DFT results

* 4H-SiC (space group P63mc), Be on Si's site next to S on C's site, 4H polytype, charge 0, on the C site with 4 Si at 1.89 Å and the Si site with 4 C at 1.89 to 1.90 Å: DFT (r2SCAN) (remark: such values missed their lab check; the frozen core may make Si's shifts 10 to 20% too large) initial-state Si 2p binding-energy shift from the perfect crystal (mean over 2 atoms 2.7 Å from the defect's centre) 0.56 eV, initial-state Si 2p binding-energy shift from the perfect crystal (one atom 2.8 Å from the defect's centre) 0.60 eV, initial-state Si 2p binding-energy shift from the perfect crystal (mean over 4 atoms 3.1 Å from the defect's centre) -0.19 eV, initial-state Si 2p binding-energy shift from the perfect crystal (mean over 2 atoms 3.5 Å from the defect's centre) -0.31 eV, initial-state Si 2p binding-energy shift from the perfect crystal (mean over 2 atoms 3.7 Å from the defect's centre) -0.33 eV